Calculated properties

LaRh2Sn2 [P4/nmm] by DFT (PBEsol) → volume 21 Å³ per atom
ZnGeTeO$_{6}$ [P312] by PBE, averaged at 300 K → mean hole mass 3.96 mₑ